1. InGaZnO$_4$ (amorphous), 20 non-hydroxyl O atoms (those within 4 Å of the defect) at an O vacancy holding two H (charge +2; as one H on metal and a hydroxyl; the missing O was bonded to 2 In, 1 Ga and 1 Zn; nearest metals Ga at 2.0 Å, In at 2.2 Å, Zn at 2.5 Å, In at 2.5 Å and Zn at 3.2 Å): r2SCAN (remark: not checked against measurements; a learned potential made the glass; without the cell's charged background, about 0.2 eV higher per unit of positive charge) mean initial-state O 1s binding-energy shift (relative to the same atoms without the defect) 0.17 eV
2. amorphous phase of In-Ga-Zn-O with 2:1:1 cation stoichiometry, 99 O atoms, quenched sample no. 5, free of defects: r2SCAN (remark: not checked against measurements; a learned potential made the glass) mean initial-state O 1s binding-energy shift (of the 5 bonded to 3 In and 1 Zn, relative to the mean of all) 0.27 eV, mean initial-state O 1s binding-energy shift (of the 6 bonded to 4 In, relative to the mean of all) 0.15 eV, mean initial-state O 1s binding-energy shift (of the 11 bonded to 1 In and 2 Ga, relative to the mean of all) 0.30 eV, mean initial-state O 1s binding-energy shift (of the 15 bonded to 1 In, 1 Ga and 1 Zn, relative to the mean of all) -0.14 eV, mean initial-state O 1s binding-energy shift (of the 6 bonded to 1 In, 1 Ga and 2 Zn, relative to the mean of all) 0.09 eV
3. amorphous In-Ga-Zn oxide (In:Ga:Zn = 1:1:2), 12 O atoms (those within 4 Å of the defect) at interstitial H (charge -1; as H on metal; nearest metals Zn at 1.8 Å, In at 1.9 Å, Zn at 2.9 Å, Ga at 3.0 Å and Zn at 3.2 Å): r2SCAN (remark: not checked against measurements; a learned potential made the glass; usually not the lowest form at this charge; without the cell's charged background, about 0.2 eV higher per unit of positive charge) mean initial-state O 1s binding-energy shift (relative to the same atoms without the defect) -0.17 eV